## F2Hg3Te2 (space group I213)
r2SCAN+rVV10 results
magnetization M: 0.00 μB/atom

## BiHf (space group P4/nmm)
DFT-r2SCAN results
magnetization M: 0.00 μB/atom

## Li24N28Zr15 (space group P3)
r2SCANh results
magnetization M: 0.00 μB/atom

## Cd3F12Hg2Zn (space group Pmm2)
r2SCAN+rVV10 results
magnetization M: 0.00 μB/atom

## TlNbO3 (space group P4mm)
DFT-r2SCAN results
magnetization M: 0.00 μB/atom

## RbS2Y (space group R-3m)
r2SCAN+rVV10 results
magnetization M: 0.00 μB/atom

## Zn2SiO4 (space group R-3)
r2SCANh results
magnetization M: 0.00 μB/atom

## Bi4Hf3S12 (space group C2/m)
HSE06+D3 results
magnetization M: 0.00 μB/atom